Relaxed structures from a DFT study of Al on Hf's site next to Ca on Hf's site in HfO2 (P21/c)

They can include metastable forms, forms that only their symmetry keeps from distorting, and reference structures, such as a clean host or a free molecule. Many lattices were held, and may come from another functional. Learned potentials proposed many of the starting structures, and made any amorphous part.

A supercell with the defect (1 Al, 1 Ca, 46 Hf and 96 O atoms, charge -3), relaxed in r2SCAN:
144
Lattice="-4.2489 10.3633 -5.2169 4.2489 10.3633 5.2169 11.0918 -5.1816 -5.2374" pbc="T T T"
Al 7.867 5.252 -8.76
O 6.207 6.44 -8.02
O 6.724 3.864 -7.749
O 6.653 9.001 -7.729
O 8.487 0.897 -7.065
O 8.48 5.998 -7.068
O 3.381 6.054 -7.032
O 8.452 11.254 -6.983
Hf 5.129 4.98 -6.796
Hf 5.089 10.135 -6.763
Hf 7.326 7.508 -6.382
Hf 7.314 2.379 -6.333
Hf 2.186 7.544 -6.295
O 3.933 3.457 -6.061
O 9.027 8.613 -6.061
O 8.924 -1.629 -6.013
O 9.025 3.448 -6.017
O -1.197 8.645 -6.013
O 3.9 8.643 -6.022
O 10.549 -3.727 -5.6
O 5.745 1.255 -5.357
O 10.835 1.274 -5.362
O 5.737 6.444 -5.374
O 0.722 11.509 -5.37
O 10.853 11.668 -5.354
O 0.624 6.411 -5.331
O 10.832 6.45 -5.32
O 5.742 11.625 -5.341
O 6.234 3.932 -5.14
O 1.119 9.048 -5.082
O 6.225 9.11 -5.125
O -2.522 11.828 -4.457
O 8.05 1.708 -4.429
O 2.945 6.884 -4.418
O 8.038 6.891 -4.447
O 2.96 12.078 -4.414
O 8.057 12.117 -4.404
Hf 9.811 -2.436 -4.166
Hf 4.666 2.807 -4.158
Hf 9.754 7.986 -4.153
Hf 9.821 13.234 -4.157
Hf 9.77 2.798 -4.147
Hf -0.475 7.995 -4.111
Hf 4.668 7.985 -4.145
Ca -0.584 13.023 -4.099
Hf 4.651 13.175 -4.141
Hf 6.889 0.201 -3.699
Hf 11.989 0.212 -3.699
Hf 1.751 5.382 -3.689
Hf 6.862 5.393 -3.715
Hf 11.97 5.409 -3.714
Hf 1.766 10.576 -3.693
Hf 6.882 10.594 -3.728
Hf 11.97 10.589 -3.718
Hf 6.87 15.77 -3.701
O 8.589 -0.896 -3.413
O 3.482 4.31 -3.448
O 8.581 4.304 -3.429
O -1.664 9.449 -3.377
O 3.488 9.476 -3.414
O 8.587 9.501 -3.441
O 3.471 14.676 -3.423
O 8.583 14.674 -3.427
O 5.308 1.324 -2.752
O 10.4 1.334 -2.727
O 0.177 6.501 -2.727
O 5.306 6.51 -2.742
O 10.374 6.524 -2.738
O 5.323 11.703 -2.743
O 10.405 11.714 -2.742
O 5.301 16.876 -2.726
O 0.281 11.576 -2.604
O 5.792 -1.349 -2.495
O 0.627 3.84 -2.515
O 5.787 3.827 -2.544
O 10.897 3.848 -2.512
O 0.687 8.99 -2.494
O 5.804 9.023 -2.509
O 10.882 9.038 -2.501
O 5.785 14.218 -2.502
O 0.743 14.268 -2.409
O 2.536 0.857 -1.851
O 7.626 0.867 -1.817
O 7.61 6.043 -1.825
O 12.655 6.041 -1.832
O 2.499 6.059 -1.81
O 7.612 11.222 -1.814
O 2.587 11.279 -1.815
O 2.514 16.459 -1.821
Hf 4.236 -0.231 -1.526
Hf -0.899 4.948 -1.515
Hf 4.189 4.891 -1.498
Hf 9.33 4.961 -1.538
Hf -0.874 10.144 -1.522
Hf 4.238 10.144 -1.531
Hf 9.325 10.145 -1.531
Hf -0.901 15.328 -1.546
Hf 4.199 15.334 -1.532
Hf 6.414 2.375 -1.08
Hf 11.557 2.389 -1.084
Hf 1.324 7.545 -1.088
Hf 6.412 7.526 -1.094
Hf 11.539 7.569 -1.09
Hf 1.32 12.737 -1.098
Hf 6.451 12.747 -1.106
Hf 1.327 17.945 -1.091
Hf 1.304 2.284 -1.03
O 2.948 3.47 -0.895
O 8.178 3.443 -0.826
O 13.282 3.482 -0.816
O 8.139 8.628 -0.83
O 3.039 8.657 -0.807
O 3.051 13.837 -0.795
O 4.822 6.44 -0.117
O 9.96 6.434 -0.125
O 4.894 11.619 -0.137
O 5.44 3.958 0.025
O 10.474 3.939 0.107
O 0.219 3.956 0.114
O 0.243 9.116 0.117
O 5.359 9.096 0.108
O 10.43 9.105 0.112
O 0.22 14.297 0.14
O 5.373 14.273 0.106
O 0.249 19.635 0.177
O 2.038 6.947 0.823
O 7.166 6.868 0.78
O 12.26 6.918 0.801
O 2.072 12.079 0.801
O 7.208 12.073 0.772
O 2.07 17.251 0.789
Hf 3.776 8.001 1.096
Hf 8.877 7.965 1.071
Hf 3.796 13.172 1.089
Hf 5.946 5.342 1.504
Hf 6.021 10.58 1.504
O 2.602 9.512 1.801
O 7.724 9.463 1.785
O 2.574 14.653 1.806
O 2.582 4.436 1.851
O 4.467 11.668 2.436
O 4.431 6.538 2.497
O 4.923 9.038 2.727
Hf 3.351 10.197 3.713
